r2SCAN predicts that KTlSeO₄ (space group Cmcm, no. 63) has an effective mass of electrons along the crystallographic c axis of 0.76 m0, an a-axis electron effective mass of 1.4 m0 and an electron effective mass along the b axis of 1.4 m0.

r2SCAN gives NaNb3O8 (space group Pmmn) an a-axis electron effective mass of 0.60 m0 and an electron effective mass along the b axis of 0.96 m0.

r2SCAN+rVV10 gives Sn(NH₃)₂F₄ (space group P2₁/c, no. 14) an electron effective mass along the b axis of 0.52 m0, an electron effective mass me* at 4° to [101̄] of 0.59 m0 and an electron effective mass me* at 27° to [101] of 0.60 m0.

r2SCAN+rVV10 gives Tb₃YS₆ (space group R3̄, no. 148) an effective mass of electrons in the (001) plane of 2.5 m0 and an effective mass of electrons along the crystallographic c axis of 0.92 m0.

r2SCAN+rVV10 predicts that (H₃O)Nd(SO₄)₂ (space group P2₁/c, no. 14) has an electron effective mass along the b axis of 2.8 m0, an effective electron mass at 8° to the ab-plane normal of 5.4 m0 and an electron effective mass me* at 8° from a of 18 m0.

r2SCAN+rVV10 gives C10H10Cl2N2 (space group P-1) an electron effective mass me* at 2° from a of 2.2 m0 and an electron effective mass me* at 7° to [011̄] of 26 m0.

r2SCAN gives BaBi6O4(PO4)4 (space group P-1) an effective electron mass at 18° to the ab-plane normal of 0.65 m0, an electron effective mass me* at 20° to [110] of 2.5 m0 and an electron effective mass me* at 20° to [11̄0] of 6.3 m0.

r2SCAN gives ZnRu₂O₆ (space group P4₂/mnm, no. 136) an effective mass of electrons in the (001) plane of 1.4 m0 and an effective mass of electrons along the crystallographic c axis of 2.5 m0.